First-principles data

orthorhombic FeIr₃Ag₂Rh₁₀ in No. 25, near configuration
functional: GGA-PBEsol
mean density of states in a window of roughly ±0.4 eV centred on E_F: 1.215 states/eV per atom
spin polarisation near the Fermi level: -4.17 %
maximum local spin moment: 3.110 μ_B
E_int of the pair (< 0 for attraction): -0.159 eV

ScRhPtIn in I-4m2, (100) surface, 8.5 Å film
functional: HSE12s
work function φ: 3.96 eV

tetragonal lanthanum orthoantimonate (LaSbO₄) in No. 88
functional: MACE-MPA-0 (machine-learned potential)
E_f: -2.50 eV/atom

trigonal ordered In₀.₃₇₅Ga₀.₁₂₅Al₀.₅P in No. 156, substitutional Zn on the Ga site, substitution level 1/4
functional: TASK
calculated largest eigenvalue gap in the neighborhood of the Fermi level: 2.007 eV
calculated energy separation between the highest filled and lowest empty states: 0.000 eV

tetragonal Zr₄Ag in No. 139, substitutional Cd on the Ag site, substitution level 1/5
functional: OFR2
remark: doubtful: it includes the strain energy of another functional's geometry
ΔE_sub: -0.02 eV

LaY3Ni8 in Cm, neutral Ni vacancy (site 3 of 4), 36-atom cell
functional: DFT-LDA
mean density of states in a window of roughly ±0.4 eV centred on E_F: 0.687 states/eV per atom

ZrNCl, O substituting for N in a sheet, 1 in 8
functional: HSE
calculated largest eigenvalue gap in the neighborhood of the Fermi level: 3.073 eV
calculated energy separation between the highest filled and lowest empty states: 0.000 eV

monoclinic Ca₃Pt₂Ga₉ in No. 12, neutral Ca vacancy (12-fold site), calculated in a cell of 28 atoms
functional: HSE
mean density of states in a window of roughly ±0.4 eV centred on E_F: 0.258 states/eV per atom

tetragonal ordered ScSe₀.₈S₀.₂ in No. 87, (110) face, 12.0-Å-thick slab
functional: r²SCAN
mean nearest-neighbor separation: 2.580 Å
film thickness measured between the outermost atomic centers: 11.17 Å
separation of the closest pair of atoms: 2.443 Å

monoclinic NbW₄Mo in No. 12, (100) face, 11.7-Å-thick slab
functional: SG4
work function φ: 4.20 eV

Co2Zn2Ga in P4/mbm
functional: r²SCAN
E_f: 0.04 eV/atom

orthorhombic YAlN₂ in No. 33, (100) face, 11.9-Å-thick slab
functional: mBEEF
VBM depth below vacuum: 3.39 eV

Ni5GeAs2 in Immm, (001) surface, 5.6 Å film
functional: GGA-PBEsol
calculated energy gap: 0.00 eV

tetragonal CsRb₂IrO₄ in No. 119, substitutional N on the O site, substitution level 1/16
functional: r²SCAN
ΔE_sub: 3.19 eV

Pt7Cu in Fm-3m, Zn substituting for Cu, 1 in 4
functional: GGA-PBEsol
mean density of states in a window of roughly ±0.4 eV centred on E_F: 1.087 states/eV per atom

monoclinic ordered ScPtGa₁.₅Al₀.₅ in No. 8
functional: r²SCAN
unit cell dimension a: 9.761 Å
b lattice parameter: 4.203 Å
unit cell dimension c: 6.609 Å